| crystal | case | method | remark | binding energy (positive if bound) relative to interstitial H 6.5 Å into the amorphous Al2O3 (Fermi level at mid-gap of monolayer MoS2) [eV] | binding energy (positive if bound) relative to interstitial H 6.5 Å into the amorphous Al2O3 (Fermi level at the CBM of monolayer MoS2) [eV] |
|---|---|---|---|---|---|
| complex of added H and an O dangling bond (two Al nearest neighbors) in the vicinity of the a-Al2O3/single-layer MoS2 interface | 2.0 angstroms inside the Al2O3 (amorphous) from interface 2 | HSE06+D3(BJ) | one site in one model; a lower structure may be missing; a lower state of another sort isn't counted; not checked against measurements | 1.53 | 1.53 |